When Ba3SrCo2O9 [P-3m1] (on the lattice of Ba3SrIr2O9) is calculated with r²SCAN, the largest on-site spin moment is 1.388 μ_B.

When TaW3SSe7 [P3m1] (-0.5% uniaxial strain along [11-20]) is calculated with r2SCAN+D3(BJ), the average lateral strain is 0.095 %.

When tetragonal Fe$_{2}$CrCSn [P4/mmm, no. 123] (biaxial ε$_{∥}$ = +2%, (001) plane) is calculated with rVV10, the density of states N(E) averaged over approximately E$_{F}$ ± 0.2 eV is 0.749 states/eV per atom, the spin polarization around the Fermi energy is -37.86 %, the largest on-site spin moment is 1.516 μ_B, the magnetocrystalline anisotropy energy E$_{MCA}$ (positive favors an easy axis) is 0.045 meV atom⁻¹, the K$_{MCA}$ (> 0 for an easy axis) is 0.583 MJ/m³ and the element-resolved orbital moment for the most magnetic element is 0.035 μ_B.

We ran r²SCAN on trigonal Pb$_{5}$SnS$_{3}$Te$_{3}$ [P3m1, no. 156] (ε_[0001] = -2.4%, uniaxial) and found that its calculated minimum direct band gap is 0.593 eV.

We ran PET-OMAD-S (machine-learned potential) on orthorhombic TaNbW$_{6}$ [Amm2, no. 38] and found that its Voigt–Reuss–Hill shear modulus is 99.50 GPa, its aggregate Young's modulus Y (VRH) is 264.9 GPa, its maximum zone-centre phonon frequency ω$_{max}$ of the modelled cell is 237.2 cm⁻¹, its energy relative to the P4/mmm ordering is 0.024 meV atom⁻¹, its Poisson's ratio (Hill) is 0.331 and its longitudinal acoustic velocity (polycrystalline average) is 4.712 km/s.

When tetragonal Zr$_{2}$FeCo [P4/mmm, no. 123] is calculated with PBEsol, the density of states N(E) averaged over approximately E$_{F}$ ± 0.2 eV is 0.773 states/eV per atom, the mean carrier speed at the Fermi energy is 3.473 10⁵ m/s, the spin polarization around the Fermi energy is 27.60 %, the largest on-site spin moment is 0.727 μ_B, the magnetocrystalline anisotropy energy E$_{MCA}$ (positive favors an easy axis) is 0.002 meV atom⁻¹ and the K$_{MCA}$ (> 0 for an easy axis) is 0.019 MJ/m³.

We ran r²SCAN on tetragonal CaCuZnGe$_{2}$ [I-4m2, no. 119] and found that its bulk elastic modulus is 79 GPa.

When tetragonal Y$_{2}$Pd$_{3}$ZnSi$_{4}$ [P-4m2, no. 115] (ε$_{biax}$ = +2% in the (001) plane, all other strains zero) is calculated with r²SCAN, the density of states N(E) averaged over approximately E$_{F}$ ± 0.2 eV is 0.289 states/eV per atom, the elastic strain energy is 10.87 meV atom⁻¹ and the direction-averaged in-plane stress σ$_{ip}$ (positive for tension) is 4.882 GPa.

We ran OFR2 on rhombohedral Ru$_{2}$AgCu$_{4}$ [R3m, no. 160] and found that its density of states N(E) averaged over approximately E$_{F}$ ± 0.2 eV is 0.854 states/eV per atom.

When cubic VNi [Pm-3m, no. 221] is calculated with r2SCAN+rVV10, the mean atomic volume is 12.3 A^3/atom.

We ran HSE06 on tetragonal Na$_{4}$WO$_{5}$ [I4, no. 79] and found that its mass per unit volume is 4.630 g/cm3, its average nearest-neighbour interatomic distance is 2.023 Å, its a-axis length is 7.128 Å, its unit cell dimension c is 5.022 Å and its mean Na-site bond distance (CN = 5) is 2.392 Å.

When tetragonal Hf$_{3}$Ga$_{2}$ [P4/mbm, no. 127] (biaxial ε$_{∥}$ = +1%, (001) plane) is calculated with HISS, the calculated bandgap is 0.00 eV.

When cubic Lu$_{2}$Zr$_{2}$S$_{7}$ [Fd-3m, no. 227] is calculated with PBEsol, the calculated minimum direct band gap is 0.246 eV.

When triclinic AgGaP$_{2}$SeS$_{5}$ [P1, no. 1] is calculated with HSE06+D3, the a-axis length is 6.055 Å, the unit cell dimension b is 6.109 Å, the unit cell dimension c is 6.913 Å, the mass per unit volume is 3.723 g/cm3 and the average nearest-neighbour interatomic distance is 2.151 Å.

We ran optPBE-vdW on rhombohedral Si$_{5}$CSn$_{4}$ [R3m, no. 160] (biaxial ε$_{∥}$ = -0.5%, (11-20) plane) and found that its density of states N(E) averaged over approximately E$_{F}$ ± 0.2 eV is 0.075 states/eV per atom.

We ran HSE06 on rhombohedral TiW$_{6}$Al [R-3m, no. 166] and found that its density of states N(E) averaged over approximately E$_{F}$ ± 0.2 eV is 0.605 states/eV per atom, its Voigt–Reuss–Hill shear modulus is 95.42 GPa, its aggregate Young's modulus Y (VRH) is 255.8 GPa, its elastic stiffness constant C$_{11}$ is 417.5 GPa, its elastic stiffness constant C$_{12}$ is 212.7 GPa and its elastic stiffness constant C$_{13}$ is 172.6 GPa.

We ran HSE06 on trigonal InGaWO$_{6}$ [P-31c, no. 163] and found that its CBM effective mass is 1.28 mₑ.

We ran r2SCAN+D3(BJ) on orthorhombic AuGaSe$_{2}$ [Ibam, no. 72] and found that its calculated minimum direct band gap is 0.944 eV.

When tetragonal Fe$_{7}$AlN$_{2}$ [P4/mmm, no. 123] (in the Fe$_{7}$InN$_{2}$ lattice) is calculated with HSE06, the calculated bandgap is 0.00 eV.

When trigonal PbMn$_{2}$S$_{6}$ [P-31m, no. 162] is calculated with PBEsol+SOC (remark: not the ground state), the density of states N(E) averaged over approximately E$_{F}$ ± 0.2 eV is 0.503 states/eV per atom, the largest on-site spin moment is 2.576 μ_B and the maximum absolute local orbital moment is 0.003 μ_B.

When orthorhombic CIF$_{3}$ [Cmc2$_{1}$, no. 36] (biaxial ε$_{∥}$ = -1.5%, (010) plane) is calculated with rev-vdW-DF2, the elastic strain energy is 0.504 meV atom⁻¹ and the direction-averaged in-plane stress σ$_{ip}$ (positive for tension) is -0.225 GPa.

We ran LDA on hexagonal TiNi$_{7}$ [P-6m2, no. 187] (in the VNi$_{7}$ lattice) and found that its net spin moment is 0.12 μ_B/atom.

When tetragonal Co$_{2}$CuIn$_{2}$ [I4/mmm, no. 139] (ε_[100] = +1.2%, uniaxial) is calculated with vdW-DF2, the net spin moment is 0.55 μ_B/atom.

We ran vdW-DF2 on hexagonal La$_{3}$TiSb$_{5}$ [P6$_{3}$/mcm, no. 193] (remark: doubtful) and found that its density of states N(E) averaged over approximately E$_{F}$ ± 0.4 eV is 0.454 states/eV per atom.